Simulation summary

bilayer of boron phosphide on MoSSe (Se-Mo-S from the bottom) in AbA Cb stacking, stacking sequence read from the bottom up, capital letters denote anions, lattice-matched by strain by optB86b-vdW (remark: not checked against measurements) -> calculated band gap 0.97 eV
interstitial Zr in a-SiN:H with 20 at.% H, charge q = +4, EF − E_VBM = Eg/2, mean of the per-cell minimum-energy sites by DFT (r2SCAN) (remark: not checked against measurements; the glass is a bond-switching model) -> solution energy (against bulk Zr) 4.25 eV, solution energy (against a free Zr atom) -1.42 eV
the reactant complex of the gas-phase abstraction WCl5 + GeH3 → WCl4 + GeH3Cl, triplet by r²SCAN-D4//ωB97X-D3(BJ) (remark: not checked against measurements; strong spin-orbit coupling is left out) -> enthalpy at 298 K relative to the separated reactants -19.9 kJ/mol
halite-structure MgO with 1 Al plus 1 Li on the Mg sublattice, 16 formula units per cell, minimum-energy configuration among those examined, no residual stress, sp. gr. I4/mmm by r²SCAN+rVV10 (remark: not checked against measurements) -> share of O in the valence band edge 0.98, share of O in the conduction band edge 0.50, share of Mg in the conduction band edge 0.42, share of Al in the conduction band edge 0.05
GaN(0001) with three F for every four top Ga atoms, ligand transfer F* + TiCl4 → Cl* + TiFCl3, which hands Cl to a top Ga atom (originally bonded to 3 N and 3 F), 1.40 nm² supercell by HSE06-D3(BJ)//r²SCAN+rVV10 (remark: not checked against measurements; the polar slab has an unscreened field) -> energy of the most strongly bound state found (relative to the separated reactants) -3.62 eV
wurtzite-phase Zn0.67Mg0.33O (0001) layer between two grounded W-terminated WN (0001) contacts, 8 cation layers, ordered alloy with the minority cation in zigzag chains, NiAs-structure WN electrodes strained to the film's in-plane lattice, single domain by PBEsol on r²SCAN+rVV10 geometries (remark: the same calculation in r2SCAN+rVV10 missed its lab check; an interface reacted; carriers spilled into the film in r2SCAN+rVV10, so barriers and fields reflect a pinned band edge, not the interface; includes any change in the interface's bonding) -> change in the electron barrier on polarization switching (pointing away from the electrode minus toward it) 0.16 eV
W_N in the outermost plane of the TiN(100) surface, W moves off-site on relaxation by r²SCAN+rVV10 on rescaled rev-vdW-DF2 geometries (remark: the same calculation in rev-vdW-DF2 missed its lab check on pure metals) -> substitution energy (W taken from solid W, N returned to gaseous NH3 minus 3/2 H2) 6.10 eV, segregation energy (from the like site 4.3 Å deep, negative if this site is favored) -5.46 eV
Si dangling bond backed by C_2O in the interface region of SiO2 on the 3C-SiC(001) substrate, 0.7 Å into the 3C-SiC from interface 1, total charge 0, reaction: Si• + H2 → Si-H + H by HISS + transition-state theory with a kT/h prefactor (remark: one path at one site in one model; the same calculation in HSE06 missed its lab check) -> log10 of the zero-point-corrected forward rate per second (at 125 °C) 5.7, log10 of the zero-point-corrected forward rate per second (at 400 °C) 8.9
AlN [P63mc], interstitial Mg at the threading mixed (a+c) dislocation, Burgers vector 1/3⟨11-23⟩, line along [0001], glide plane (1-100), lowest core structure found, one defect per 10.0 Å of line by DFT (r2SCAN) (remark: this method missed its lab check in Si; the core shifts or is rebuilt, so it depends on the defects' spacing; may not be converged with the cell's size) -> binding energy to the dislocation (positive if they attract, Fermi level at mid-gap, charge 0 at the core and +2 in the bulk) 5.83 eV, binding energy to the dislocation (positive if they attract, charge +2) 3.71 eV, binding energy to the dislocation (positive if they attract, charge +1) 6.83 eV, binding energy to the dislocation (positive if they attract, charge 0) 9.19 eV, binding energy to the dislocation (positive if they attract, charge -1) 10.55 eV
O interstitial near the m-HfO2(001)/a-SiO2 interface, 2.2 Å into the monoclinic HfO2 from interface 1, bonded to 2 Hf + 1 O at charge +2, bonded to 2 Hf + 1 Si at charge -2 by hybrid DFT (HSE06) (remark: one site in one model; a metastable level; the defect moves or rebonds away from this site; not converged with the cell's size; its depth differs with its charge; this method missed its lab check) -> transition level above valence band of amorphous SiO2 (-1/-2) 2.19 eV, transition level below conduction band of amorphous SiO2 (-1/-2) 5.28 eV
β-Si3N4(0001) with 6.0 NH2 and 6.0 NH per nm², band of the scissor of NH2 bonded to Si (2 modes per cell) at the reacting site after the step N-H* + Si(nPr)(OMe)3 → N-Si(nPr)(OMe)2* + MeOH, 1.5 nm² cell by DFT (PBEsol) (remark: not checked against measurements; the product may have lower forms) -> infrared intensity (per cell, field normal to the surface) 27 km/mol
gaseous V(NCO)4, name: tetrakis(isocyanato)vanadium by binary-encounter-Bethe (BEB) theory on Hartree-Fock orbitals with an ωB97M-V threshold (remark: not checked against measurements; its ionization threshold is unsure) -> total electron-impact ionization cross section at 70 eV 17.1 Å², total electron-impact ionization cross section at 100 eV 17.8 Å², total electron-impact ionization cross section at 200 eV 15.5 Å², total electron-impact ionization cross section at 500 eV 9.83 Å², total electron-impact ionization cross section at 1000 eV 6.15 Å²
dissociation of adsorbed SiH2I2 into adsorbed SiHI2 and H on Ni/Si-terminated NiSi(111) with 6.9 preadsorbed Cl atoms per nm², supercell area of 1.16 nm² by r²SCAN+rVV10//rev-vdW-DF2 (remark: the same calculation in rev-vdW-DF2 missed its lab check on clean surfaces' barriers; the layer rearranges into a higher form than its reference, and a lower one may exist) -> reverse activation barrier from the separately adsorbed products 0.73 eV
a-InGaZnO (In:Ga:Zn = 1:4:1), O atom (bonded to 1 In and 2 Ga; 2.78 Å from the defect) at interstitial H (charge -1; as H on metal; nearest metals Ga at 1.7 Å, Zn at 1.9 Å, Zn at 2.6 Å, Ga at 3.1 Å and Ga at 3.3 Å) by DFT (r2SCAN) (remark: such values missed their lab check; a learned potential made the glass; usually not the lowest form at this charge) -> quadrupole coupling C_Q of ¹⁷O 5.20 MHz, field-gradient asymmetry η 0.48
transition state of the gas-phase protolysis Cu(P(CH3)3)Cp + CH3OH → Cu(P(CH3)3)(CH3O) + CpH, via the spin-singlet route by ωB97X-D3(BJ) -> magnitude of the imaginary frequency 762 cm-1, total Hirshfeld charge on the first reactant's atoms 0.24 e
O vacancy holding one H in amorphous In-Mg oxide (In:Mg = 5:1), 6 potential electron traps sampled, Fermi level at the conduction band bottom by HISS (remark: a learned potential made the glass; not checked against measurements) -> share of sites whose stable charge is +1 100 %
amorphous In-Ga-Zn oxide (In:Ga:Zn = 2:3:1), O atom (bonded to 1 In and 2 Ga; 3.55 Å from the defect) at interstitial H (charge +1; as a hydroxyl; nearest metals Ga at 2.4 Å, Ga at 2.5 Å, Ga at 3.2 Å, Ga at 3.2 Å and In at 3.5 Å) by HSE06 on r²SCAN geometries (remark: such values missed their lab check; a learned potential made the glass; includes a lasting rearrangement of the glass) -> quadrupole coupling C_Q of ¹⁷O 5.55 MHz
CH2C(O)CHC(C)O_ads on rhodium (100) by rev-vdW-DF2 (remark: this method missed its lab check) -> formation energy (against CH4(g), H2O(g) and H2(g)) 5.14 eV
4H-SiC [P63mc], Al on Si's site next to Cl on C's site, in its lowest form at each charge by DFT (r2SCAN) (remark: not checked against measurements) -> relaxation volume (charge +2, Fermi level at the valence band top) 12.8 Å³, relaxation volume (charge +2, Fermi level at the conduction band bottom) 13.5 Å³, slope of the formation energy with tensile biaxial strain in the (001) plane (charge +2, Fermi level at the valence band top) -460 meV/%, slope of the formation energy with tensile strain under uniaxial stress along [100] (charge +2, Fermi level at the valence band top) -184 meV/%
α-Al2O3, (Cu_{i}–Mg_{Al}) defect complex, charge-state-specific ground-state geometry by DFT (r2SCAN) (remark: not checked against measurements) -> relaxation volume (charge 0) 13.6 Å³, slope of the formation energy with tensile biaxial strain in the (001) plane (charge 0) -234 meV/%, slope of the formation energy with tensile strain under uniaxial stress along [100] (charge 0) -82 meV/%
Mg in place of one Zr atom 1.1 Å below the Si-terminated ZrSi2(021) surface, axes c < a < b by rev-vdW-DF2 -> height of Mg above the clean surface's top atoms -0.59 Å, displacement of Mg from the lattice site 0.51 Å, distance from Mg to the nearest Si 2.63 Å, Bader charge of Mg 1.49 e, largest displacement of a host atom 0.10 Å
a bilayer of H-WSeTe (Te-W-Se from the bottom) on H-WSeTe (Se-W-Te from the bottom) midway between AbA BaB and AbA CbC stacking, sites lettered from the bottom, anions in capitals by r²SCAN+rVV10 (remark: not checked against measurements) -> energy relative to AbA BaB stacking 35.47 meV per unit cell, interlayer spacing between the facing atomic planes 3.819 Å
amorphous Ga-Zn oxide (Ga:Zn = 1:2), O atom (bonded to 4 Zn at 1.94 to 1.99 Å), defect-free, quenched sample 7 by HSE06 on r²SCAN geometries (remark: such values missed their lab check; a learned potential made the glass) -> quadrupole coupling C_Q of ¹⁷O 1.41 MHz
monoclinic HfO2, (Cu_{i}–S_{O}) defect complex, charge 0, spin 1/2, on the O site with 3 Hf at a mean 2.08 Å, about C1 symmetry, nucleus: Hf with 7 O at 2.03 to 2.29 Å, 4.4 Å from the atom with the most spin by DD-PBE0 on HSE06 geometries (remark: this charge is never the stable one) -> net spin on the atom (in its Voronoi cell) 0.018 electrons